Simulation summary

interstitial H near the interface of pseudomorphic Si on Si0.75Ge0.25(001), 1.3 Å into the Si from interface 1, bonded to 2 Si at charge +1, bonded to 1 Si at charge -1 by HISS (remark: one site in one model; shallow levels aren't counted) -> stable charge state q at E$_F$ = E$_V$ (Si$_{0.75}$Ge$_{0.25}$) 1 e, most stable defect charge when the Fermi energy is at the bottom of the Si$_{0.75}$Ge$_{0.25}$ conduction band -1 e
H interstitial near the interface of SiO$_2$ and Si$_{0.75}$Ge$_{0.25}$(001) strained to Si, z = 8.3 Å into Si$_{0.75}$Ge$_{0.25}$ from interface 1, at charge +1 1 Ge and 1 Si neighbours, at charge -1 1 Si neighbours by TASK (remark: one site in one model; shallow levels aren't counted) -> stable charge state q at E$_F$ = E$_V$ (Si$_{0.75}$Ge$_{0.25}$) 1 e, most stable defect charge when the Fermi energy is at the bottom of the Si$_{0.75}$Ge$_{0.25}$ conduction band -1 e
Ge2O≡Si• center near the interface of HfO$_2$/SiO$_2$ with Si$_{0.75}$Ge$_{0.25}$(001) coherently strained to Si, depth 0.4 Å in Si$_{0.75}$Ge$_{0.25}$, interface 4 = lower (001) Si$_{0.75}$Ge$_{0.25}$ face meeting SiO$_2$ by hybrid DFT (HSE06) (remark: one site in one model; shallow levels aren't counted) -> stable charge state q at E$_F$ = E$_V$ (Si$_{0.75}$Ge$_{0.25}$) 0.00 e, most stable defect charge when the Fermi energy is at the bottom of the Si$_{0.75}$Ge$_{0.25}$ conduction band -1 e